Calculated properties

We ran r2SCAN+rVV10 on tetragonal Na$_{2}$ZnSiTe$_{4}$ (I$\bar{4}$) and found that its mass per unit volume is 4.23 g/cm3 and its cohesive energy E$_{c}$ is 2.93 eV per atom.